| Crystal | Symmetry | System | Method | Remark | Substitution energy [eV] |
|---|---|---|---|---|---|
| TiCu2 | P6/mmm | Nb substituting for Ti, 1 in 9 | PBEsol | - | 0.21 |
| ordered PbSe₀.₂₅Te₀.₇₅ | P-1 | In replacing Pb (In_Pb) (next to 1 Se and 5 Te), 1/16 substitution | SevenNet-l3i5 (machine-learned potential) | - | 0.29 |
| MgB₄ (magnesium tetraboride) | Pnma | Ta replacing Mg (Ta_Mg), 1/8 substitution | HSE06 | - | 2.63 |
| In3SbTe2 | C2/m | P substituting for Te, 1 in 10 | PET-OMat-S (machine-learned potential) | - | 0.80 |
| SeS (selenium monosulfide) | P2₁2₁2₁ | Te replacing Se (Te_Se) (site 2 of 2), 1/16 substitution | rVV10 | - | 0.05 |
| Ac₂BrH₂P | P-3m1 | Se replacing Br (Se_Br), 1/4 substitution | HSE06 | - | 1.56 |
| S₂SeY₃ | P-3m1 | Sc replacing Y (Sc_Y) (next to 6 S), 1/12 substitution | PET-OMat-S (machine-learned potential) | - | 0.49 |
| Sb₂S₃ (antimony trisulfide) | P-1 | Pb replacing Sb (Pb_Sb) (site 3 of 4), 1/16 substitution | rVV10 | doubtful: the cells may differ in a second way, such as a distortion that only some of them made, so their differences needn't come from the stated change | 0.47 |